Computed values

Calculations on LuRh<sub>3</sub>O<sub>6</sub> (space group No. 12) with r2SCAN yield a ΔE<sub>f</sub> of -1.58 eV atom⁻¹.

Calculations on TlPbOF (space group No. 26) with r²SCAN+rVV10 yield a ΔE<sub>f</sub> of -1.55 eV atom⁻¹.

Calculations on Li<sub>2</sub>Zn<sub>3</sub>SiSb<sub>4</sub> (space group No. 121) with PBEsol yield a ΔE<sub>f</sub> of -0.16 eV atom⁻¹.

With r²SCAN+rVV10, we obtain for Tl<sub>2</sub>CdSe<sub>2</sub> (space group No. 72) a ΔE<sub>f</sub> of -0.49 eV atom⁻¹.

With vdW-DF3-opt2, we obtain for alpha-SnSe (space group Pnma) a ΔE<sub>f</sub> of -0.47 eV atom⁻¹. As measured, it has a formation enthalpy of -94.1 kJ/mol, or -0.488 eV/atom (298 K).

With r2SCAN, we obtain for Na2Nb4O11 (space group Cmm2) a ΔE<sub>f</sub> of -2.79 eV atom⁻¹.

With r²SCAN+rVV10, we obtain for Mg<sub>3</sub>Al<sub>6</sub>Pb<sub>2</sub>C<sub>5</sub> (space group No. 164) a ΔE<sub>f</sub> of -0.16 eV atom⁻¹.

With r2SCAN, we obtain for Pd4Cu3In (space group P4/mmm) a ΔE<sub>f</sub> of -0.30 eV atom⁻¹.

Calculations on AgTe2 (space group C2) with r2SCAN yield a ΔE<sub>f</sub> of 0.04 eV atom⁻¹.

With HSE06, we obtain for delafossite copper scandium oxide (space group No. 166) a ΔE<sub>f</sub> of -2.53 eV atom⁻¹.

Calculations on niobium oxide diiodide (space group No. 5) with r2SCAN yield a ΔE<sub>f</sub> of -1.46 eV atom⁻¹.

Calculations on Ba<sub>2</sub>CuAsF<sub>2</sub> (space group No. 194) with r2SCAN yield a ΔE<sub>f</sub> of -2.52 eV atom⁻¹.

Calculations on NaLiAg<sub>2</sub>O<sub>2</sub> (space group No. 72) with r2SCAN yield a ΔE<sub>f</sub> of -0.96 eV atom⁻¹.

Calculations on Y<sub>2</sub>Th<sub>2</sub>SbAs<sub>3</sub> (space group No. 166) with r2SCAN yield a ΔE<sub>f</sub> of -1.59 eV atom⁻¹.

With r²SCAN+rVV10, we obtain for HfS2 (space group P42/mnm) a ΔE<sub>f</sub> of -1.70 eV atom⁻¹.

Calculations on Na<sub>3</sub>CoH<sub>6</sub> (space group No. 148) with r2SCAN yield a ΔE<sub>f</sub> of -0.29 eV atom⁻¹.